First-principles data

compound, symmetry, functional, ΔE_H* (HSE06) [eV], ΔE_S* (HSE06) [eV], HSE06 adsorption energy of H relative to that of S [eV]
(0001)-oriented TaPt9Sn2 surface, P-3m1, the study of adsorption in HSE06 (starting from r2SCAN's structures), -0.38, -0.81, 0.44